Calculated properties

## the intermediate in the aqueous cleavage of the Y-O bond of Y(OH)F(H2O)-OY(OH)2(H2O) (a cluster model of Y2O3) by HF, 3 further explicit waters, etchant at 1 mol/L, a path on which the metal first binds the new group; at this point: with the bond whole and a new group other than water on the metal
B3LYP-D4/C-PCM results
Y–O distance to the leaving group: 2.301 angstrom

## gas-phase protolysis YCp3 + HCOOH → Y(HCOO)Cp2 + CpH
ωB97X-D3(BJ) results
Y-O distance (new bond, first product): 2.33 angstrom
BO_Mayer(Y–O) of the new bond in product 1: 0.91
Hirshfeld atomic charge of yttrium in product 1: 0.59 e
H-C bond length in the second product (bond formed by the reaction): 1.11 angstrom
H–C Mayer bond order in the second product (new bond): 0.92